Simulation summary

When SiO2 etching in water (cluster SiF3-OSi(OH)3, Si-O bond broken by 2 HF) (with 3 extra water molecules treated explicitly, 1 mol L⁻¹ preassembled etchant, via an associative pathway) is calculated with ωB97M-V/C-PCM//B3LYP-D4 (remark: this method missed its lab check), the Gibbs energy barrier at 25 °C (largest rise from the reactants or any minimum reached first) is 52.7 kJ/mol and the log10 of the Eyring rate per bond in s⁻¹ (25 °C, 1 mol/L of preassociated etchant) is 3.6.
When a vacancy of O in hexagonal La2O3 (space group P-3m1) (charge -2, spin 1, on the O site with 4 La at a mean 2.39 Å, about C3v symmetry, nucleus: O with 6 La at 2.64 to 2.84 Å, 5.19 Å from the atom with the most spin, mean of 3 alike) is calculated with DD-PBE0 on HSE06 geometries, the isotropic ¹⁷O hyperfine coupling a is 2.18 MHz, the axial ¹⁷O hyperfine coupling b (A∥ = a + 2b) is 0.31 MHz, the quadrupole coupling eQVzz/h of ¹⁷O is 0.65 MHz and the net spin on the atom (in its Voronoi cell) is -0.007 electrons.
We ran DD-PBE0 on an O vacancy in amorphous InGaZnO4 (cooled at 270 K/ps) (mean over samples) (remark: a learned potential made the glass; not checked against measurements) and found that its long-range migration barrier from the deepest site (charge +2) is 1.49 eV.
When P at the symmetric (11-21)[1-100] tilt GB in Ru (hcp) (boundary loaded with 1.19 solute atoms per nm²) is calculated with DFT (r2SCAN) (remark: this method missed its lab check), the segregation energy from its most stable site in bulk Ru (negative if bound) (most stable site) is -1.17 eV.
We ran CCSD(T)//PBE0-D3(BJ) on the gas-phase reaction SnCl3(NHMe) → SnCl3 + NHMe (remark: not checked against measurements) and found that its bond dissociation enthalpy at 298 K is 276.4 kJ/mol.
We ran rev-vdW-DF2 on CH2CHCHC(ads) on Ni(111) (remark: this method missed its lab check) and found that its formation energy (against CH4(g) and H2(g)) is 3.77 eV.
We ran transition-state theory on optB88-vdW//r²SCAN+rVV10 on the reaction Ru(tmm)(CO)3 → C7H5O3Ru* + H* (by C-H scission; Ru(tmm)(CO)3 = tricarbonyl(trimethylenemethane)ruthenium) at a full inhibitor layer of ethanol (bound by EtOH → C2H5O* + ½ H2; 5.4 per nm²), less one molecule per cell, on bare Co(0001) (1.47 nm² cell, gas at 10 Pa) (remark: not checked against measurements; from a constrained structure, not a true saddle; the inhibitors move aside, over an unknown barrier; the reference layer relaxed to a lower form; the top may be a constrained point on the way into the layer; with estimated vibrations) and found that its Arrhenius activation energy of the reaction from the adsorbed state (250 °C) is 0.93 eV, its log10 of the rate constant of the reaction from the adsorbed state in s⁻¹ (250 °C) is 2.8, its log10 of the reverse rate constant in s⁻¹ (250 °C) is 9.5 and its log10 of the reaction probability per collision (250 °C) is -9.7.
When the point defect Vac_N in β-Si3N4 (space group P63/m) (charge 0, spin 1/2, on the N site with 3 Si at a mean 1.73 Å, about Cs symmetry, nucleus: Si with 3 N at 1.75 to 1.77 Å, 2.99 Å from the atom with the most spin) is calculated with r²SCAN on HSE06 geometries (remark: the isotropic part lacks core polarization), the isotropic ²⁹Si hyperfine coupling a is -80.9 MHz and the axial ²⁹Si hyperfine coupling b (A∥ = a + 2b) is -10.1 MHz.
We ran RPBE on rescaled r²SCAN geometries on a suspended 0.44 nm diameter [110]-oriented nanowire of Rh (space group Fm-3m) (3 atoms/cell, 300 K, I ∥ wire axis) (remark: not checked against measurements; the relaxation wasn't fully converged) and found that its ballistic conductance is 4.12 G₀, its ballistic conductance per cross-sectional area is 2.03 ×10¹⁵ S/m², its ratio to the bulk's ballistic conductance per area is 0.896, its ratio to the bulk's conductivity (at the same constant relaxation time) is 0.763 and its share of the ballistic conductance in the majority spin channel is 61 %.
We ran ωB97M-V/SMD//B3LYP-D4 with no outer waters on aqueous [Ti(C2O4)2(OH)2]²⁻ (distorted octahedral, singlet, ligand bound by 4 carboxyl O; ligand, in any protonation state: oxalate) and found that its lowest Wiberg bond order from Ti to the ligand's carboxyl O is 0.39, its highest Wiberg bond order from Ti to the ligand's carboxyl O is 0.50 and its Wiberg bond order from Ti to hydroxide is 1.01.
We ran r²SCAN on r²SCAN+rVV10 geometries on one HF molecule in SiO2 with an amorphous structure (in the ring of 9 Si and 9 O forming one cell's limiting constriction, whose centre lies 2.19 Å from the nearest atom of the undistorted network, shortest contact 1.76 Å for H···O) (remark: not checked against measurements; a learned potential made the glass) and found that its barrier to permeation (highest point of the easiest path through the glass, relative to the free gas) is 0.21 eV and its barrier to diffusion (highest point of the easiest path through the glass, relative to the lowest site) is 0.59 eV.
We ran harmonic transition-state theory on optB88-vdW//rev-vdW-DF2 on the reaction WO((CH3)3CN)* → WO* + (CH3)3CN* on W(110) (remark: the same calculation in rev-vdW-DF2 missed its lab check on barriers; an earlier saddle may be higher) and found that its log10 of the forward rate constant in s⁻¹ (200 °C) is 2.2, its log10 of the forward rate constant in s⁻¹ (300 °C) is 4.0, its log10 of the forward rate constant in s⁻¹ (400 °C) is 5.3 and its log10 of the backward rate constant in s⁻¹ (300 °C, per site at unit coverages) is 4.7.
We ran r²SCAN+rVV10 on the reaction As-As + H2O → As-OH + H-As of one molecule with one As-As bond in As2Se3 with an amorphous structure (at one 2.57 Å bond picked for a low transition state and for a low product, with the attacked As bonded to 2 Se and 1 As, and the leaving As to 2 Se and 1 As at angles of 97° and 98° to the bond, in the product) (remark: a learned potential made the glass) and found that its distance from the attacked As to the leaving As is 4.01 Å, its distance from the attacked As to the molecule's O is 1.82 Å, its distance from the molecule's O to the transferred H is 4.41 Å and its distance from the leaving As to the transferred H is 1.53 Å.
We ran r²SCAN+rVV10 on rutile TiO2 with 1 Y for Ti and 1 Ta for Ti in 16 formula units (lowest arrangement found, stress-free, space group Cm) (remark: not checked against measurements; the rutile cell can't hold a distortion that may lower it) and found that its mean bond length of Ti is 1.956 Å, its shortest bond of Ti is 1.860 Å, its effective coordination number of Ti is 5.9, its largest displacement of Ti from its ideal site is 0.11 Å, its mean bond length of Y is 2.186 Å and its shortest bond of Y is 2.167 Å.
We ran r²SCAN + Boltzmann transport with a constant mean free path on NiAs-type RhTe (relaxed using the r2SCAN functional) (remark: not checked against measurements) and found that its transverse orbital magnetoresistance Δρ/ρ (averaged over three axes, with field times mean free path at 100 T nm) is 1.6 %, its transverse orbital magnetoresistance Δρ/ρ (averaged over three axes, with field times mean free path at 1000 T nm) is 33 %, its longitudinal orbital magnetoresistance Δρ/ρ (averaged over three axes, with field times mean free path at 100 T nm) is 0.65 % and its longitudinal orbital magnetoresistance Δρ/ρ (averaged over three axes, with field times mean free path at 1000 T nm) is 12 %.
When the etch step (*GeH)(*Si)2Si(OH) + H2O(g) → (*Si)2Si(OH)2 + *GeH2 (H2O breaking the Si-Ge dimer bond) on Si0.5Ge0.5(100)-2×1 with one H saturating the dangling bond of each dimer atom (initial coordination shell of Si: O at 1.66 Å, two Si at 2.35 and 2.36 Å, Ge at 2.47 Å, rupture of the 2.47 Å bond, supercell area 1.22 nm²) is calculated with transition-state theory on r²SCAN+rVV10 (remark: this method missed its lab check on barriers; one random arrangement of the alloy), the log10 of the rate of crossing the barrier in s⁻¹ (from the gas at 1 Torr, per free site, 25 °C) is -9.9, the log10 of the rate of crossing the barrier in s⁻¹ (from the gas at 1 Torr, per free site, 250 °C) is -4.8, the log10 of the rate of crossing the barrier in s⁻¹ (from the gas at 1 Torr, per free site, 600 °C) is -2.0, the log10 of the rate constant of crossing the barrier in s⁻¹ (from the adsorbed state, 25 °C) is -7.0, the log10 of the rate constant of crossing the barrier in s⁻¹ (from the adsorbed state, 250 °C) is 0.9 and the log10 of the rate constant of crossing the barrier in s⁻¹ (from the adsorbed state, 600 °C) is 5.1.
We ran ωB97M-V/C-PCM//B3LYP-D4 on the aqueous-phase reaction between HF and SiH(OH)2(SiH3) forming SiHF(OH)2 and SiH4 (1 mol dm⁻³ in pure water, undissociated forms, no explicit solvent) (remark: checked against only a few measurements) and found that its Gibbs energy of reaction at 25 °C is -169.7 kJ/mol.
We ran DFT (r2SCAN) on interstitial H (charge +1) in amorphous In-Zn-O with In:Zn = 2:1 (remark: not checked against measurements; a learned potential made the glass; without the cell's charged background, about 0.2 eV higher per unit of positive charge; with the core hole its sign may differ; some sites include a lasting rearrangement of the glass) and found that its initial-state O 1s binding-energy shift (averaged over the O other than a hydroxyl's within 4 Å of the defect, relative to the same atoms without it, mean over 8 sites) is 0.05 eV, its initial-state O 1s binding-energy shift (averaged over the O other than a hydroxyl's within 4 Å of the defect, relative to the same atoms without it, lowest of 8 sites) is -0.06 eV and its initial-state O 1s binding-energy shift (averaged over the O other than a hydroxyl's within 4 Å of the defect, relative to the same atoms without it, highest of 8 sites) is 0.15 eV.
We ran PBE0-D3(BJ) on the gas-phase reaction Cr(thd)3 → Cr(thd)2 + thd (thd: 2,2,6,6-tetramethyl-3,5-heptanedionato) (remark: not checked against measurements) and found that its bond dissociation enthalpy at 298 K is 339.2 kJ/mol and its reaction entropy at 298 K and 1 bar is 245 J/(mol K).
We ran optB88-vdW//rev-vdW-DF2 on SiCl2I2 adsorbed on C54-TiSi2(111) with Si termination (remark: the same calculation in rev-vdW-DF2 missed its lab check on binding energies) and found that its harmonic free energy of adsorption at 10 Pa (200 °C) is 0.64 eV, its harmonic free energy of adsorption at 10 Pa (300 °C) is 0.91 eV and its harmonic free energy of adsorption at 10 Pa (400 °C) is 1.17 eV.
We ran PBE0-D3(BJ) on gaseous Ir(OAc)3 and found that its dipole moment is 0.14 D, its HOMO energy is -6.44 eV, its theoretical HOMO-LUMO gap is 5.80 eV, its zero-point energy is 412.9 kJ/mol, its standard entropy at 298 K is 514 J/(mol K) and its harmonic wavenumber of the strongest infrared band is 1548 cm-1.
When an antiparallel bilayer of CdBr2 on InSe sliding from AbbA BaC to AbbA CbA stacking (stacking listed bottom to top, anions in uppercase, layers strained to a common in-plane lattice constant) is calculated with r²SCAN+rVV10 (remark: not checked against measurements), the sliding barrier (out of AbbA BaC stacking) is 16.19 meV per unit cell, the sliding barrier per area (out of AbbA BaC stacking) is 1.174 meV/Å², the sliding barrier (out of AbbA CbA stacking) is 14.85 meV per unit cell and the peak interlayer shear stress (out of AbbA BaC stacking) is 250 MPa.
We ran B3LYP-D4/C-PCM on the aqueous cleavage of the Si-N bond of Si(OSiH3)2(OH)-NHSiH3 (a cluster model of silicon oxynitride) by HF (3 further explicit waters, etchant at 1 mol/L, associative path) (remark: this method missed its lab check; ωB97M-V's Si-N barriers are far below those from measured etch rates) and found that its Gibbs energy rise at 25 °C (between the two points that set ωB97M-V's barrier) is 61.4 kJ/mol.
When an N dangling bond (backed by two Si) near the interface of Si3N4 on the polar faces of Al0.25Ga0.75N (5.2 Å into the amorphous Si3N4 from interface 1, the metal face, (0001), of Al0.25Ga0.75N against Si3N4, total charge 0, reaction: N• + H2 → N-H + H) is calculated with RPBE (remark: one path at one site in one model; not checked against measurements), the forward barrier is 0.55 eV, the reverse barrier is 0.55 eV and the reaction energy (final less initial state) is 0.00 eV.